When the band of the Si-O stretch of OH bonded to Hf and Si (mixed with the motion of the slab's own bonds; one mode per cell) at the reacting site before the step Hf-O-H* + HfCl4 → Hf-O-HfCl3* + HCl (earlier: HfCl4 binds at O-H and loses Cl as HCl, then H2O replaces the grafted group's Cl with OH, releasing HCl (three times)) on α-cristobalite SiO₂(101) surface with 4.9 single silanol groups per nm² (supercell cross-section 1.6 nm²) is calculated with r²SCAN+rVV10 (remark: not checked against measurements), the IR band intensity per simulation cell (electric field along the surface normal) is 24 km/mol.

We ran DFT (PBEsol) on the band of the antisymmetric Ru-C stretch of CH bonded to two C and Ru (mixed with the skeletal bend at CH bonded to two C and Ru; one mode per cell) at the reacting site after the step Si-H* + RuCp2 → Si-Ru(C5H5)* + CpH on Si(100)-(2×1), with one H on each dimer atom (1.2 nm² cell) (remark: not checked against measurements; the product may have lower forms) and found that its IR band intensity per simulation cell (electric field along the surface normal) is 1.6 km/mol.